cubic Nb6SiAs in Pm-3, cubic by WC → electronic DOS in a window of about ±0.2 eV centered on the Fermi energy 0.980 states/eV per atom